| Formula | Space group | System | Method | Remark | Result |
|---|---|---|---|---|---|
| K3NbSe2Te2 | Fmm2, No. 42 | - | r2SCAN+rVV10+SOC | - | hole conductivity effective mass (directional harmonic mean) 0.792 m0 |
| KTaO3 (potassium tantalate) | Pm-3m, No. 221 | (110) in-plane biaxial strain of +2%, no out-of-plane cell relaxation | LMBJ | doubtful | hole conductivity effective mass (directional harmonic mean) 1.828 m0 |
| SrInAlF6 | P312 | - | r2SCAN meta-GGA | - | hole conductivity effective mass (directional harmonic mean) 1.901 m0; single-crystal elastic constant C11 66.28 GPa; single-crystal elastic constant C12 68.29 GPa; single-crystal elastic constant C13 20.49 GPa; single-crystal elastic constant C33 22.61 GPa |
| CH3F | P21/c | - | rVV10 | doubtful | hole conductivity effective mass (directional harmonic mean) 2.887 m0 |